Calculated properties

At the HSE06+D3 level, Sr₂CuO₂Cl (space group R3̄m, #166) shows a net magnetic moment of 0.0 μB per atom.

At the DFT (r2SCAN) level, SrPd₃O₄ (space group Pm3̄n, #223) shows a net magnetic moment of 0.0 μB per atom.

At the DFT (r2SCAN) level, YAlTeO₆ (space group P312, #149) shows a net magnetic moment of 0.0 μB per atom.

According to DFT (r2SCAN), MoB (space group Pnma) has a net magnetic moment of 0.0 μB per atom.

At the DFT (PBEsol) level, ordered BaHf₀.₅Zr₀.₅O₃ (space group Fm3̄m, #225) shows a net magnetic moment of 0.0 μB per atom.

At the DFT (r2SCAN) level, Ba₃SiO (space group I4/mcm, #140) shows a net magnetic moment of 0.0 μB per atom.

At the r2SCAN+U level, Ta₂V₄O₉ (space group R3̄, #148) shows a net magnetic moment of 0.0 μB per atom.

According to DFT (r2SCAN), KTiSiO₄F (space group Pna2₁, #33) has a net magnetic moment of 0.0 μB per atom.

According to DFT (r2SCAN), CoCuBe₆ (space group Fm3̄m, #225) has a net magnetic moment of 0.1 μB per atom.

At the DFT (r2SCAN) level, calcium ferrite-type NaScTiO₄ shows a net magnetic moment of 0.0 μB per atom.

At the r2SCAN+U level, Ca4Cu5O10 (space group Cmme) shows a net magnetic moment of 0.0 μB per atom.

At the r2SCAN+rVV10 level, gallium(III) telluride (space group Cc, #9) shows a net magnetic moment of 0.0 μB per atom.

According to DFT (r2SCAN), Ca₂Mg(CO₃)₃ (space group Pnma, #62) has a net magnetic moment of 0.0 μB per atom.

At the r2SCAN+rVV10 level, PtSnSb2 (space group Immm) shows a net magnetic moment of 0.0 μB per atom.

At the DFT (r2SCAN) level, Co₂NiSi₆ (space group P3̄m1, #164) shows a net magnetic moment of 0.0 μB per atom.

At the r2SCAN+U level, Fe₂MoO₆ (space group Pbcn, #60) shows a net magnetic moment of 0.0 μB per atom.